Calculated properties

- PtAl2 (platinum dialuminide) (Fm-3m, No. 225), Ca-on-Pt substitution: RPBE on r2SCAN geometries (remark: not checked against measurements) solution energy (against bulk Ca and bulk Pt) 3.71 eV